Compound & Symmetry & Method & Result \\
\hline
Sr2La2Sb3 & Fdd2, orthorhombic & r²SCAN & mass density 5.66 g/cm^3; decomposition energy (negative if stable) 27 meV atom⁻¹; cohesive energy 4.06 eV atom⁻¹; Fermi-level density of states 0.68 per eV per atom \\
PtAuAl4 & R-3m, rhombohedral & r²SCAN & mass density 7.84 g/cm^3; cohesive energy 4.64 eV atom⁻¹; Fermi-level density of states 0.34 per eV per atom \\